First-principles data

## La5Ge5Si2 (space group Cmcm)
DFT-r2SCAN results
principal plasma energy ratio ħω_p,mid/ħω_p,max: 0.62
flat-surface solar absorptance: 48 %
luminous transmittance in daylight (10 nm film): 31 %
plasmonic quality factor −ε1/ε2 at 800 nm: 0.07
reflectivity at 800 nm: 56 %
polarised reflectance contrast ΔR at 800 nm: 11 points

## Hf2ZnN (space group No. 63)
DFT-r2SCAN results
principal plasma energy ratio ħω_p,mid/ħω_p,max: 0.60
flat-surface solar absorptance: 45 %
luminous transmittance in daylight (10 nm film): 22 %
plasmonic quality factor −ε1/ε2 at 633 nm: 0.00
reflectivity at 633 nm: 53 %
polarised reflectance contrast ΔR at 633 nm: 3 points

## Ta6RhAu (space group No. 200)
DFT-r2SCAN results
principal plasma energy ratio ħω_p,mid/ħω_p,max: 1
flat-surface solar absorptance: 34 %
luminous transmittance in daylight (10 nm film): 12 %
plasmonic quality factor −ε1/ε2 at 633 nm: 0.03
reflectivity at 633 nm: 63 %
polarised reflectance contrast ΔR at 633 nm: 0 points

## MnNi4Zn3 (space group R-3m)
DFT-r2SCAN results
principal plasma energy ratio ħω_p,mid/ħω_p,max: 1
flat-surface solar absorptance: 38 %
luminous transmittance in daylight (10 nm film): 30 %
plasmonic quality factor −ε1/ε2 at 633 nm: 0.28
reflectivity at 633 nm: 57 %
polarised reflectance contrast ΔR at 633 nm: 6 points

## ScTi2N (space group No. 65)
r2SCAN+rVV10 results
principal plasma energy ratio ħω_p,mid/ħω_p,max: 0.93
flat-surface solar absorptance: 46 %
luminous transmittance in daylight (10 nm film): 30 %
plasmonic quality factor −ε1/ε2 at 633 nm: 0.23
reflectivity at 633 nm: 58 %
polarised reflectance contrast ΔR at 633 nm: 8 points

## InSn3 (space group No. 139)
DFT-r2SCAN results
principal plasma energy ratio ħω_p,mid/ħω_p,max: 1
flat-surface solar absorptance: 13 %
luminous transmittance in daylight (10 nm film): 9 %
plasmonic quality factor −ε1/ε2 at 633 nm: 1.02
reflectivity at 633 nm: 81 %
polarised reflectance contrast ΔR at 633 nm: 7 points

## NiGeSb (space group No. 14)
r2SCAN+rVV10 results
principal plasma energy ratio ħω_p,mid/ħω_p,max: 0.99
flat-surface solar absorptance: 40 %
luminous transmittance in daylight (10 nm film): 12 %
plasmonic quality factor −ε1/ε2 at 633 nm: 0.00
reflectivity at 633 nm: 61 %
polarised reflectance contrast ΔR at 633 nm: 8 points

## Sm6BiO12 (space group No. 148)
r2SCAN+rVV10 results
principal plasma energy ratio ħω_p,mid/ħω_p,max: 1
flat-surface solar absorptance: 87 %
luminous transmittance in daylight (10 nm film): 93 %
plasmonic quality factor −ε1/ε2 at 1064 nm: 0.00
reflectivity at 1064 nm: 9 %
polarised reflectance contrast ΔR at 1064 nm: 0 points